First-principles data

Within r2SCAN+rVV10 with HSE06 band edges, the gadolinium niobate (010) [C2/c]/GST(0001) [P-3m1] heterointerface (remark: 4f levels left out) is found to have a barrier height for holes going from GdNbO₄ to Ge₂Sb₂Te₅ of -3.46 eV and a barrier height for electrons going from Ge₂Sb₂Te₅ to GdNbO₄ of 1.39 eV.
MgS₁₋ₓSeₓ (x = 0.9375)/ZnₓCd₁₋ₓS (x = 0.125) on InP(001) was studied in HSE06 with spin–orbit coupling, where its barrier height for electrons going from MgS₀.₀₆₂₅Se₀.₉₃₇₅ to Zn₀.₁₂₅Cd₀.₈₇₅S equals -1.13 eV, its barrier height for holes going from MgS₀.₀₆₂₅Se₀.₉₃₇₅ to Zn₀.₁₂₅Cd₀.₈₇₅S equals -0.293 eV, its calculated E_g(MgS₀.₀₆₂₅Se₀.₉₃₇₅) equals 3.54 eV and its calculated E_g(Zn₀.₁₂₅Cd₀.₈₇₅S) equals 2.12 eV.
the magnesium telluride (11-20) [P6₃mc]/antimony trisulfide (101) [Pnma] heterointerface was studied in r2SCAN+rVV10 with HSE06 band edges, where its barrier height for holes going from MgTe to Sb₂S₃ equals 0.0388 eV and its barrier height for electrons going from Sb₂S₃ to MgTe equals 1.37 eV.
Within r2SCAN+rVV10, niobium nitride (10-10) [P-6m2] grown on barium metasilicate (001) [P2₁2₁2₁] (remark: this method failed a lab check: work of separation) is found to have a work of separation of 0.947 J/m2.